Compound  Symmetry  Method  Absorption of a small sphere in water (400 to 700 nm) [μm²/μm³]  Absorption of a small sphere in water (700 to 1350 nm) [μm²/μm³]
AlPt₂La  Pnma, #62  r2SCAN meta-GGA  15  5.5